First-principles data

## Si: the Si(001) surface with 1 C, 2 O and 3 H added, structure a568bb
PBEsol results
energy referenced to the starting point: 0.78 eV